DD-PBE0 on HSE06 geometries predicts that the Pd_Al defect in sapphire (Al2O3) (charge -2, spin 1/2, about C1 symmetry, nucleus: Pd with 6 O at 2.07 to 2.43 Å, part of the defect and with the most spin) (remark: transition-metal guests' couplings missed their lab check; the orbital term is left out, and may be large) has an isotropic ¹⁰⁵Pd hyperfine coupling a of 117 MHz and an axial ¹⁰⁵Pd hyperfine coupling b (A∥ = a + 2b) of -44.9 MHz.